{"formula": "monoclinic ordered Sb₂Se₁.₅Te₁.₅", "sg": "#12", "case": "ultrathin sheet, 1 layer", "xc": "DFT-LDA", "electron affinity [eV]": 4.59}
{"formula": "(11-20)-oriented rhombohedral ordered PbS₀.₇₅Se₀.₂₅ surface", "sg": "#166", "case": "10.5 Å film", "xc": "HSE03", "electron affinity [eV]": 4.21}